Simulation summary

## MoRu3 (P-6m2)
r2SCAN meta-GGA results
current spin polarization (I_maj − I_min)/(I_maj + I_min): 0.00 %
lowest plasma frequency ω_p along any direction: 6.34 eV
free-carrier plasma frequency along the direction where it is highest: 7.35 eV
resistivity–MFP product: 5.6 10⁻¹⁶ Ω m²
ρ × λ (best axis): 5.2 10⁻¹⁶ Ω m²
(ρλ)_max (worst axis): 6.9 10⁻¹⁶ Ω m²

## Zr5GeSb3 (P63/mcm)
r2SCAN meta-GGA results
current spin polarization (I_maj − I_min)/(I_maj + I_min): 0.00 %
lowest plasma frequency ω_p along any direction: 2.44 eV
free-carrier plasma frequency along the direction where it is highest: 3.27 eV
resistivity–MFP product: 25.8 10⁻¹⁶ Ω m²
ρ × λ (best axis): 18.5 10⁻¹⁶ Ω m²
(ρλ)_max (worst axis): 32.2 10⁻¹⁶ Ω m²

## Nb2Te (P4/nmm)
r2SCAN meta-GGA results
current spin polarization (I_maj − I_min)/(I_maj + I_min): 0.00 %
lowest plasma frequency ω_p along any direction: 1.81 eV
free-carrier plasma frequency along the direction where it is highest: 2.74 eV
resistivity–MFP product: 24.5 10⁻¹⁶ Ω m²
ρ × λ (best axis): 21.7 10⁻¹⁶ Ω m²
(ρλ)_max (worst axis): 33.0 10⁻¹⁶ Ω m²

## Ni3Cu4Zn (P4mm)
r2SCAN meta-GGA results
current spin polarization (I_maj − I_min)/(I_maj + I_min): 38 %
lowest plasma frequency ω_p along any direction: 4.86 eV
free-carrier plasma frequency along the direction where it is highest: 4.92 eV
resistivity–MFP product: 9.4 10⁻¹⁶ Ω m²
ρ × λ (best axis): 9.2 10⁻¹⁶ Ω m²
(ρλ)_max (worst axis): 9.7 10⁻¹⁶ Ω m²

## α-molybdenum monoboride
r2SCAN meta-GGA results
current spin polarization (I_maj − I_min)/(I_maj + I_min): 0.00 %
lowest plasma frequency ω_p along any direction: 4.78 eV
free-carrier plasma frequency along the direction where it is highest: 5.92 eV
resistivity–MFP product: 10.5 10⁻¹⁶ Ω m²
ρ × λ (best axis): 9.2 10⁻¹⁶ Ω m²
(ρλ)_max (worst axis): 14.4 10⁻¹⁶ Ω m²

## BaPdSn (P21/c)
r2SCAN meta-GGA results
current spin polarization (I_maj − I_min)/(I_maj + I_min): 0.00 %
lowest plasma frequency ω_p along any direction: 1.66 eV
free-carrier plasma frequency along the direction where it is highest: 2.49 eV
resistivity–MFP product: 58.7 10⁻¹⁶ Ω m²
ρ × λ (best axis): 40.5 10⁻¹⁶ Ω m²
(ρλ)_max (worst axis): 78.3 10⁻¹⁶ Ω m²

## multilayer Ti3C2 MXene
r2SCAN meta-GGA results
current spin polarization (I_maj − I_min)/(I_maj + I_min): 0.00 %
lowest plasma frequency ω_p along any direction: 2.04 eV
free-carrier plasma frequency along the direction where it is highest: 3.15 eV
resistivity–MFP product: 23.4 10⁻¹⁶ Ω m²
ρ × λ (best axis): 19.0 10⁻¹⁶ Ω m²
(ρλ)_max (worst axis): 43.6 10⁻¹⁶ Ω m²

## Mg2Ni2Ge (Immm)
r2SCAN meta-GGA results
current spin polarization (I_maj − I_min)/(I_maj + I_min): 0.00 %
lowest plasma frequency ω_p along any direction: 3.25 eV
free-carrier plasma frequency along the direction where it is highest: 8.02 eV
resistivity–MFP product: 12.7 10⁻¹⁶ Ω m²
ρ × λ (best axis): 6.3 10⁻¹⁶ Ω m²
(ρλ)_max (worst axis): 27.5 10⁻¹⁶ Ω m²

## Rb2Sb3Te6 (C2/m)
r2SCAN+rVV10 results
current spin polarization (I_maj − I_min)/(I_maj + I_min): 0.00 %
rms Fermi velocity: 3.54 10⁵ m/s
lowest plasma frequency ω_p along any direction: 0.48 eV
resistivity–MFP product: 48.9 10⁻¹⁶ Ω m²
ρ × λ (best axis): 32.8 10⁻¹⁶ Ω m²
(ρλ)_max (worst axis): 872.9 10⁻¹⁶ Ω m²

## VMo3 (Fm-3m)
r2SCAN meta-GGA results
current spin polarization (I_maj − I_min)/(I_maj + I_min): 0.00 %
lowest plasma frequency ω_p along any direction: 7.31 eV
free-carrier plasma frequency along the direction where it is highest: 7.31 eV
resistivity–MFP product: 7.7 10⁻¹⁶ Ω m²
ρ × λ (best axis): 7.7 10⁻¹⁶ Ω m²
(ρλ)_max (worst axis): 7.7 10⁻¹⁶ Ω m²

## Sc2Pt (Pnma)
r2SCAN meta-GGA results
current spin polarization (I_maj − I_min)/(I_maj + I_min): 0.00 %
lowest plasma frequency ω_p along any direction: 1.62 eV
free-carrier plasma frequency along the direction where it is highest: 2.50 eV
resistivity–MFP product: 21.7 10⁻¹⁶ Ω m²
ρ × λ (best axis): 16.5 10⁻¹⁶ Ω m²
(ρλ)_max (worst axis): 36.0 10⁻¹⁶ Ω m²

## Hf3Sb (I-4)
r2SCAN meta-GGA results
current spin polarization (I_maj − I_min)/(I_maj + I_min): 0.00 %
lowest plasma frequency ω_p along any direction: 1.17 eV
free-carrier plasma frequency along the direction where it is highest: 1.88 eV
resistivity–MFP product: 46.1 10⁻¹⁶ Ω m²
ρ × λ (best axis): 29.8 10⁻¹⁶ Ω m²
(ρλ)_max (worst axis): 63.6 10⁻¹⁶ Ω m²

## kotulskite (palladium monotelluride) (P63/mmc)
r2SCAN meta-GGA results
current spin polarization (I_maj − I_min)/(I_maj + I_min): 0.00 %
lowest plasma frequency ω_p along any direction: 5.01 eV
free-carrier plasma frequency along the direction where it is highest: 6.47 eV
resistivity–MFP product: 11.4 10⁻¹⁶ Ω m²
ρ × λ (best axis): 8.1 10⁻¹⁶ Ω m²
(ρλ)_max (worst axis): 14.4 10⁻¹⁶ Ω m²

## Na2Tl3Cd2Te5 (C2/m)
r2SCAN+rVV10 results
current spin polarization (I_maj − I_min)/(I_maj + I_min): 0.00 %
rms Fermi velocity: 4.36 10⁵ m/s
lowest plasma frequency ω_p along any direction: 0.44 eV
resistivity–MFP product: 72.4 10⁻¹⁶ Ω m²
ρ × λ (best axis): 49.6 10⁻¹⁶ Ω m²
(ρλ)_max (worst axis): 773.9 10⁻¹⁶ Ω m²

## MgZr4C3 (R-3m)
r2SCAN meta-GGA results
current spin polarization (I_maj − I_min)/(I_maj + I_min): 0.00 %
lowest plasma frequency ω_p along any direction: 2.16 eV
free-carrier plasma frequency along the direction where it is highest: 2.85 eV
resistivity–MFP product: 29.7 10⁻¹⁶ Ω m²
ρ × λ (best axis): 25.8 10⁻¹⁶ Ω m²
(ρλ)_max (worst axis): 42.6 10⁻¹⁶ Ω m²

## HfTiN2 (R-3m)
r2SCAN meta-GGA results
current spin polarization (I_maj − I_min)/(I_maj + I_min): 0.00 %
lowest plasma frequency ω_p along any direction: 6.27 eV
free-carrier plasma frequency along the direction where it is highest: 7.31 eV
resistivity–MFP product: 7.5 10⁻¹⁶ Ω m²
ρ × λ (best axis): 7.0 10⁻¹⁶ Ω m²
(ρλ)_max (worst axis): 8.7 10⁻¹⁶ Ω m²

## MgAg5Au4 (P-1)
r2SCAN meta-GGA results
current spin polarization (I_maj − I_min)/(I_maj + I_min): 0.00 %
lowest plasma frequency ω_p along any direction: 7.09 eV
free-carrier plasma frequency along the direction where it is highest: 7.86 eV
resistivity–MFP product: 10.8 10⁻¹⁶ Ω m²
ρ × λ (best axis): 10.0 10⁻¹⁶ Ω m²
(ρλ)_max (worst axis): 12.0 10⁻¹⁶ Ω m²

## Li6TlSn3 (P21/m)
r2SCAN meta-GGA results
current spin polarization (I_maj − I_min)/(I_maj + I_min): 0.00 %
lowest plasma frequency ω_p along any direction: 2.91 eV
free-carrier plasma frequency along the direction where it is highest: 3.69 eV
resistivity–MFP product: 28.5 10⁻¹⁶ Ω m²
ρ × λ (best axis): 23.7 10⁻¹⁶ Ω m²
(ρλ)_max (worst axis): 36.6 10⁻¹⁶ Ω m²

## Y2AgHg (Fm-3m)
r2SCAN meta-GGA results
current spin polarization (I_maj − I_min)/(I_maj + I_min): 0.00 %
lowest plasma frequency ω_p along any direction: 4.38 eV
free-carrier plasma frequency along the direction where it is highest: 4.38 eV
resistivity–MFP product: 13.7 10⁻¹⁶ Ω m²
ρ × λ (best axis): 13.7 10⁻¹⁶ Ω m²
(ρλ)_max (worst axis): 13.7 10⁻¹⁶ Ω m²

## ZnTi4N3 (P63/mmc)
r2SCAN meta-GGA results
current spin polarization (I_maj − I_min)/(I_maj + I_min): 0.00 %
lowest plasma frequency ω_p along any direction: 2.73 eV
free-carrier plasma frequency along the direction where it is highest: 3.34 eV
resistivity–MFP product: 14.8 10⁻¹⁶ Ω m²
ρ × λ (best axis): 13.0 10⁻¹⁶ Ω m²
(ρλ)_max (worst axis): 20.9 10⁻¹⁶ Ω m²

## Y4PtZn (F-43m)
r2SCAN meta-GGA results
current spin polarization (I_maj − I_min)/(I_maj + I_min): 0.00 %
lowest plasma frequency ω_p along any direction: 1.51 eV
free-carrier plasma frequency along the direction where it is highest: 1.51 eV
resistivity–MFP product: 40.6 10⁻¹⁶ Ω m²
ρ × λ (best axis): 40.6 10⁻¹⁶ Ω m²
(ρλ)_max (worst axis): 40.6 10⁻¹⁶ Ω m²

## Zr2S (Pnnm)
r2SCAN meta-GGA results
current spin polarization (I_maj − I_min)/(I_maj + I_min): 0.00 %
lowest plasma frequency ω_p along any direction: 1.59 eV
free-carrier plasma frequency along the direction where it is highest: 2.52 eV
resistivity–MFP product: 31.1 10⁻¹⁶ Ω m²
ρ × λ (best axis): 20.4 10⁻¹⁶ Ω m²
(ρλ)_max (worst axis): 43.1 10⁻¹⁶ Ω m²

## Hf3SiC2 (P63/mmc)
r2SCAN meta-GGA results
current spin polarization (I_maj − I_min)/(I_maj + I_min): 0.00 %
lowest plasma frequency ω_p along any direction: 4.70 eV
free-carrier plasma frequency along the direction where it is highest: 5.07 eV
resistivity–MFP product: 15.4 10⁻¹⁶ Ω m²
ρ × λ (best axis): 15.0 10⁻¹⁶ Ω m²
(ρλ)_max (worst axis): 16.5 10⁻¹⁶ Ω m²

## Y2CoSi2 (C2/m)
r2SCAN meta-GGA results
current spin polarization (I_maj − I_min)/(I_maj + I_min): 18 %
lowest plasma frequency ω_p along any direction: 1.64 eV
free-carrier plasma frequency along the direction where it is highest: 2.51 eV
resistivity–MFP product: 29.6 10⁻¹⁶ Ω m²
ρ × λ (best axis): 23.6 10⁻¹⁶ Ω m²
(ρλ)_max (worst axis): 51.7 10⁻¹⁶ Ω m²